Calculated properties

When antimony-121 Mössbauer spectra of Ni5SbSe2 [I4/mmm] is calculated with r²SCAN+rVV10, the isomer shift against InSb (Sb) is 3.32 mm/s, the quadrupole coupling (Sb) is 0.32 mm/s, the field gradient Vzz (Sb) is -0.74 ×10²¹ V/m² and the field gradient's asymmetry (Sb) is 0.00.
When antimony-121 Mössbauer spectra of BaNa2Rb2Sb2 [R-3m] is calculated with r²SCAN+rVV10, the isomer shift against InSb (Sb) is 1.22 mm/s, the quadrupole coupling (Sb) is -0.15 mm/s, the field gradient Vzz (Sb) is 0.34 ×10²¹ V/m² and the field gradient's asymmetry (Sb) is 0.00.
When antimony-121 Mössbauer spectra of K8Sb2Te [Immm] is calculated with r²SCAN+rVV10, the isomer shift against InSb (Sb) is 1.14 mm/s, the quadrupole coupling (Sb) is 2.43 mm/s, the field gradient Vzz (Sb) is -5.55 ×10²¹ V/m² and the field gradient's asymmetry (Sb) is 0.11.
When antimony-121 Mössbauer spectra of SnInSb [P63mc] is calculated with r²SCAN+rVV10, the isomer shift against InSb (Sb) is -0.97 mm/s, the quadrupole coupling (Sb) is -0.50 mm/s, the field gradient Vzz (Sb) is 1.13 ×10²¹ V/m² and the field gradient's asymmetry (Sb) is 0.00.
We ran r2SCAN on antimony-121 Mössbauer spectra of NiMg2SbO6 [P21/m] and found that its isomer shift against InSb (Sb) is 7.99 mm/s, its quadrupole coupling (Sb) is -6.15 mm/s, its field gradient Vzz (Sb) is 14.0 ×10²¹ V/m² and its field gradient's asymmetry (Sb) is 0.41.
When antimony-121 Mössbauer spectra of L-SbOF [Pnma] is calculated with r²SCAN+rVV10, the isomer shift against InSb (Sb) is -4.54 mm/s, the quadrupole coupling (Sb) is 16.72 mm/s, the field gradient Vzz (Sb) is -38.1 ×10²¹ V/m² and the field gradient's asymmetry (Sb) is 0.16.
We ran r2SCAN on antimony-121 Mössbauer spectra of MnNi2SbO6 [P1] and found that its isomer shift against InSb (Sb) is 7.03 mm/s, its quadrupole coupling (Sb) is 4.25 mm/s, its field gradient Vzz (Sb) is -9.68 ×10²¹ V/m² and its field gradient's asymmetry (Sb) is 0.11.
When antimony-121 Mössbauer spectra of Ni2LaBaSb2 [P-3m1] is calculated with r²SCAN+rVV10, the isomer shift against InSb (Sb) is 1.90 mm/s, the quadrupole coupling (Sb) is 3.16 mm/s, the field gradient Vzz (Sb) is -7.20 ×10²¹ V/m² and the field gradient's asymmetry (Sb) is 0.00.
We ran r²SCAN+rVV10 on antimony-121 Mössbauer spectra of Eu2SrNa3Sb2As [Amm2] and found that its isomer shift against InSb (Sb) is 1.53 mm/s, its quadrupole coupling (Sb) is 0.93 mm/s, its field gradient Vzz (Sb) is -2.12 ×10²¹ V/m² and its field gradient's asymmetry (Sb) is 0.58.
When antimony-121 Mössbauer spectra of CrSbO4 [Cmmm] is calculated with r2SCAN, the isomer shift against InSb (Sb) is 7.96 mm/s, the quadrupole coupling (Sb) is 4.76 mm/s, the field gradient Vzz (Sb) is -10.8 ×10²¹ V/m² and the field gradient's asymmetry (Sb) is 0.92.
When antimony-121 Mössbauer spectra of Na8Sb2Po [Immm] is calculated with r²SCAN+rVV10, the isomer shift against InSb (Sb) is 1.27 mm/s, the quadrupole coupling (Sb) is 2.25 mm/s, the field gradient Vzz (Sb) is -5.13 ×10²¹ V/m² and the field gradient's asymmetry (Sb) is 0.37.
When antimony-121 Mössbauer spectra of Ru5Zr2Si2Sb [P4/mbm] is calculated with r2SCAN, the isomer shift against InSb (Sb) is 2.75 mm/s, the quadrupole coupling (Sb) is -3.56 mm/s, the field gradient Vzz (Sb) is 8.12 ×10²¹ V/m² and the field gradient's asymmetry (Sb) is 0.00.
We ran r2SCAN on antimony-121 Mössbauer spectra of FeTcHfSb [F-43m] and found that its isomer shift against InSb (Sb) is 4.06 mm/s and its quadrupole coupling (Sb) is 0.00 mm/s.
We ran r2SCAN on the 121Sb Mössbauer spectrum of Mn4SbSe8 [R-3m] and found that its isomer shift against InSb (Sb) is -6.55 mm/s, its quadrupole coupling (Sb) is 0.35 mm/s, its field gradient Vzz (Sb) is -0.81 ×10²¹ V/m² and its field gradient's asymmetry (Sb) is 0.00.
When antimony-121 Mössbauer spectra of PtSbS4 [C2/m] is calculated with r²SCAN+rVV10, the isomer shift against InSb (Sb) is -3.60 mm/s, the quadrupole coupling (Sb) is -2.95 mm/s, the field gradient Vzz (Sb) is 6.72 ×10²¹ V/m² and the field gradient's asymmetry (Sb) is 0.47.
We ran r2SCAN on antimony-121 Mössbauer spectra of pyrite-type PdSb2 and found that its isomer shift against InSb (Sb) is -1.13 mm/s, its quadrupole coupling (Sb) is -2.16 mm/s, its field gradient Vzz (Sb) is 4.93 ×10²¹ V/m² and its field gradient's asymmetry (Sb) is 0.00.